Calculated properties

* YHOSe (space group P2₁/m, No. 11), -3% biaxial strain in the (001) plane: HSE06 (remark: without LO-TO splitting) maximum zone-center phonon frequency (no LO-TO splitting) 3707 cm-1
* intermetallic TaVMoRu (space group F4̄3m, No. 216): RPA@r2SCAN formation energy -0.29 eV/atom
* intermetallic Sc₃Pd₂Au (space group P4/mmm, No. 123): PBEsol+DMFT largest lasting magnetic moment of any d shell in the paramagnetic regime 0.000 μB, largest instantaneous d-shell magnetic moment 0.734 μB, QP mass enhancement 1.004
* aluminium vanadate (space group F4̄3m, No. 216), at 1.5 GPa: GW (G0W0@PBE) calculated minimum direct band gap 6.838 eV
* dicopper tin trisulfide (space group Cc, No. 9), +1% uniaxial strain along [001]: N12 frequency of the lowest Γ-point optical mode (negative values denote imaginary frequencies) 58.35 cm-1
* CdPb₃S₃Se (space group Pmmm, No. 47): r2SCAN+rVV10 (remark: doubtful: it includes the strain energy of another functional's geometry) formation energy -0.68 eV/atom
* gold gallium selenide (AuGaSe₂) (space group P4₂/m, No. 84): GGA-PBEsol static k value 7.1
* Pb₄AtI₇ (space group Cm, No. 8): rev-vdW-DF2 calculated band gap 2.06 eV
* TaV₄CN₄ (space group P3m1, No. 156): WC calculated band gap 0.00 eV
* CaCuSn (space group P4/nmm): HSE06 calculated band gap 0.00 eV
* intermetallic YMnIr₂Al (space group I4̄m2, No. 119): BEEF-vdW (remark: not the ground state) calculated band gap 0.00 eV
* intermetallic HfRuIrGa (space group F4̄3m, No. 216), on the lattice of TiRuIrGa: GGA-PBEsol electronic DOS in a window of about ±0.2 eV centered on the Fermi energy 0.069 states/eV per atom
* copper indium chloride (CuInCl₄) (space group I4̄, No. 82): vdW-DF3-opt2 electron band mass 0.42 m_e
* Ca₃SeSiC₂ (space group Cmmm, No. 65): HISS hole conductivity effective mass (directional harmonic mean) 0.784 m_e, highest phonon frequency at q = 0 for the cell used in the calculation 1176 cm-1
* copper(I) dicyanamide (space group Cmcm, No. 63), +2% biaxial strain in the (010) plane, other dimensions held: r2SCAN+D3(BJ) strain energy Es 1.981 meV per atom, mean biaxial stress (tension positive) 1.236 GPa
* rubidium aluminum gallium oxide (Rb₃AlGa₂O₆) (space group C2/m, No. 12): CAM-B3LYP calculated band gap 8.24 eV